First-principles data

GeSiO4 (I-4)
functional: r²SCAN
E_f: -2.40 eV/atom

BaHg (Pm-3m), (110) surface, 11.6 Å film
functional: PW91
DOS near EF (about ±0.2 eV): 0.852 states/eV per atom

Si3CGe2 (Cm)
functional: r²SCAN
DOS near EF (about ±0.4 eV): 0.068 states/eV per atom

CdNiO2 (R-3m, #166), neutral missing O atom, 32-atom supercell, elemental reference states
functional: LDA
remark: doubtful: it includes the strain energy of another functional's geometry
defect formation energy: 3.20 eV

Fe2AsI (P4mm, #99), two-dimensional structure, 4 monolayers
functional: LDA
remark: doubtful
work function Φ: 5.26 eV

Cd2SeTe (R3m), (11-20) surface, 9.1 Å film
functional: GGA-PBEsol
electron affinity: 4.28 eV

chalcopyrite AgGaSe2, (110) slab, slab thickness = 6.3 Å
functional: r²SCAN
electron affinity: 4.35 eV

Nb3CN2 (C2/m, #12)
functional: PET-OMat-S (machine-learned potential)
lowest zone-center optical phonon frequency (negative if imaginary): 104.6 cm⁻¹